Simulation summary

bare Cu(100) substrate, ordered monolayer of the phosphonic acid C6H7O3P (R-PO(OH)2 → RPO3* + H2, R = phenyl), surface density 4.51 molecules per nm², 2 in each cell
functional: rev-vdW-DF2
mean number of bonds to the surface: 4 per molecule
mean bond length from the molecule's O to the surface's Cu: 1.96 Å

bare Co(0001) substrate, ordered monolayer of the carboxylic acid C3H6O2 (R-COOH → RCOO* + ½ H2, R = ethyl), surface density 4.76 molecules per nm², 1 in each cell
functional: rev-vdW-DF2
mean number of bonds to the surface: 2 per molecule
mean bond length from the molecule's O to the surface's Co: 1.97 Å

clean monoclinic ZrO2(-111), ordered monolayer of the thiol C12H10S (R-SH → RS* + H*, R = biphenyl-4-yl, H* on a surface anion), surface density 4.51 molecules per nm², 2 in each cell
functional: rev-vdW-DF2
remark: protons moved, so the layer isn't quite the equation's product
mean number of bonds to the surface: 1 per molecule
mean bond length from the molecule's S to the surface's Zr: 2.83 Å

hydroxylated α-quartz SiO2(0001) (9.7 geminal silanols/nm²), ordered monolayer of the silanetriol C2H8O3Si (O-H* + R-Si(OH)3 → O-Si(OH)2R* + H2O, R = ethyl), surface density 3.25 molecules per nm², 2 in each cell
functional: rev-vdW-DF2
remark: the silanes aren't cross-linked
mean number of bonds to the surface: 1 per molecule
mean bond length from the molecule's Si to the surface's O: 1.66 Å

bare Mo(110) substrate, ordered monolayer of the phosphonic acid C6H7O3P (R-PO(OH)2 → RPO3* + H2, R = phenyl), surface density 3.58 molecules per nm², 1 in each cell
functional: rev-vdW-DF2
mean number of bonds to the surface: 5 per molecule
mean bond length from the molecule's O to the surface's Mo: 2.25 Å

bare Ru(0001) substrate, ordered monolayer of the phosphonic acid C12H11O3P (R-PO(OH)2 → RPO3H* + ½ H2, R = biphenyl-4-yl), surface density 3.17 molecules per nm², 1 in each cell
functional: rev-vdW-DF2
mean number of bonds to the surface: 2 per molecule
mean bond length from the molecule's O to the surface's Ru: 2.13 Å

bare W(110) substrate, ordered monolayer of the phosphonic acid C12H11O3P (R-PO(OH)2 → RPO3H* + ½ H2, R = biphenyl-4-yl), surface density 3.54 molecules per nm², 1 in each cell
functional: rev-vdW-DF2
mean number of bonds to the surface: 2 per molecule
mean bond length from the molecule's O to the surface's W: 2.13 Å

clean anatase TiO2(101) surface, ordered monolayer of the amine C6H7N (R-NH2 → RNH2*, R = phenyl), surface density 5.17 molecules per nm², 2 in each cell
functional: rev-vdW-DF2
mean number of bonds to the surface: 1 per molecule
mean bond length from the molecule's N to the surface's Ti: 2.37 Å

Si(111), with one H on each top Si atom, ordered monolayer of the alkene C8H8 (Si-H* + R-CH=CH2 → Si-CH2CH2R*, R = phenyl), 3.13 molecules per nm², 2 per cell
functional: rev-vdW-DF2
mean number of bonds to the surface: 1 per molecule
mean bond length from the molecule's C to the surface's Si: 1.91 Å

bare Ni(111) substrate, ordered monolayer of the thiol C2H6S (R-SH → RS* + ½ H2, R = ethyl), surface density 4.81 molecules per nm², 1 in each cell
functional: rev-vdW-DF2
mean number of bonds to the surface: 3 per molecule
mean bond length from the molecule's S to the surface's Ni: 2.19 Å

(0001) face of beta-Si3N4 covered with 6.0 OH and 6.0 NH per nm², ordered monolayer of the aminosilane C16H21NSi (O-H* + R-SiMe2(NMe2) → O-SiMe2R* + HNMe2, R = biphenyl-4-yl), surface density 2 molecules per nm², 1 in each cell
functional: rev-vdW-DF2
mean number of bonds to the surface: 1 per molecule
bond length from the molecule's Si to the surface's O: 1.68 Å

clean alpha-Al2O3 (0001), ordered monolayer of the thiol C6HF5S (R-SH → RS* + H*, R = pentafluorophenyl, H* on a surface anion), surface density 2.04 molecules per nm², 2 in each cell
functional: rev-vdW-DF2
remark: a surface atom has sunk, which raises the work function, and another form may be as low
mean number of bonds to the surface: 2 per molecule
mean bond length from the molecule's F to the surface's Al: 2.02 Å
mean bond length from the molecule's S to the surface's Al: 2.27 Å